{"formula": "tetragonal perovskite BaTiO₃", "xc": "the study of doping limits (r2SCAN, against HSE06's band edges)", "n-type doping limit below the conduction-band bottom [eV]": -0.92, "p-type doping limit above the valence-band top [eV]": 0.86}
{"formula": "CaZrN2", "sg": "R-3m", "xc": "the study of doping limits (r2SCAN, against HSE06's band edges)", "n-type doping limit below the conduction-band bottom [eV]": -1.07, "p-type doping limit above the valence-band top [eV]": 0.55}
{"formula": "As3 In1 Si1 Zn1", "sg": "Cm, #8", "xc": "the study of doping limits (r2SCAN+rVV10, against HSE06's band edges)", "n-type doping limit below the conduction-band bottom [eV]": 0.07, "p-type doping limit above the valence-band top [eV]": -0.28}
{"formula": "zinc-blende GaAs", "sg": "F-43m", "xc": "the study of doping limits (r2SCAN, against HSE06's band edges)", "n-type doping limit below the conduction-band bottom [eV]": -0.34, "p-type doping limit above the valence-band top [eV]": -0.92, "lower doping limit [eV]": -0.92}
{"formula": "Na2GeS3", "sg": "P21/c", "xc": "the study of doping limits (r2SCAN, against HSE06's band edges)", "n-type doping limit below the conduction-band bottom [eV]": 1.10}
{"formula": "CdAlSbTe", "sg": "R3m", "xc": "the study of doping limits (r2SCAN+rVV10, against HSE06's band edges)", "n-type doping limit below the conduction-band bottom [eV]": 0.40, "p-type doping limit above the valence-band top [eV]": 0.29, "lower doping limit [eV]": 0.29}
{"formula": "rock-salt GaN", "sg": "Fm-3m", "xc": "the study of doping limits (r2SCAN+rVV10, against HSE06's band edges)", "n-type doping limit below the conduction-band bottom [eV]": -0.21, "p-type doping limit above the valence-band top [eV]": 0.90}
{"formula": "SiSe2", "sg": "P21/c", "xc": "the study of doping limits (r2SCAN+rVV10, against HSE06's band edges)", "n-type doping limit below the conduction-band bottom [eV]": -0.239}